Calculations on an O atom (bonded to 1 In, 1 Ga and 1 Zn; 3.12 Å from the defect) at interstitial H (charge -1; as a hydroxyl; nearest metals Zn at 2.4 Å, Zn at 2.5 Å, Ga at 2.5 Å, Zn at 2.9 Å and Zn at 3.1 Å) in a-InGaZnO4 (cooling rate 270 K/ps) with HSE06 on r²SCAN geometries (remark: such values missed their lab check; a learned potential made the glass; metals trap two of the electrons, and in HSE06 such forms are almost never as stable as charge +1; the sign means little, as η is near 1) yield a ¹⁷O C_Q of -5.30 MHz.